DFT results

With HSE06 with spin-orbit coupling, we obtain for In$_7$GaSb$_8$ (space group F-43m, no. 216) an energy gap E$_g$ from HSE06 with spin-orbit interaction of 0.19 eV and a signed inversion gap at the HSE06 level (positive if normal, negative if inverted) of 0.19 eV.

With HSE06 with spin-orbit coupling, we obtain for Ge$_2$As$_2$Te$_5$ (space group P-3m1, no. 164) an energy gap E$_g$ from HSE06 with spin-orbit interaction of 0.22 eV and a signed inversion gap at the HSE06 level (positive if normal, negative if inverted) of 0.25 eV.